## AgCu2Sn4 (R-3m)
PET-OMat-S (machine-learned potential) results
remark: without LO-TO splitting
maximum zone-center phonon frequency (no LO-TO splitting): 166 1/cm

## ZnCd2MgTe4 (P-42m, tetragonal)
AM05 results
remark: without LO-TO splitting
maximum zone-center phonon frequency (no LO-TO splitting): 260 1/cm

## Hf2FeKO6 (Amm2, orthorhombic)
PET-OMat-S (machine-learned potential) results
remark: not the ground state; without LO-TO splitting
maximum zone-center phonon frequency (no LO-TO splitting): 804 1/cm

## TlBa2SbO6 (R-3, rhombohedral)
DFT-PBEsol results
remark: without LO-TO splitting
maximum zone-center phonon frequency (no LO-TO splitting): 670 1/cm